{"formula": "α-cristobalite SiO2(101) with 4.9 single silanols per nm²", "case": "band of the Si-O stretch of OH bonded to Hf and Si (one mode per cell) at the reacting site after the step Hf-O-H* + HfCl4 → Hf-O-HfCl3* + HCl (earlier: HfCl4 binds at O-H and loses Cl as HCl, then H2O replaces the grafted group's Cl with OH, releasing HCl (three times)), 1.6 nm² cell", "xc": "rev-vdW-DF2", "remark": "such values missed their lab check in r2SCAN+rVV10; the product may have lower forms; less sure, as it couples to atoms that were held", "harmonic wavenumber [cm-1]": 788}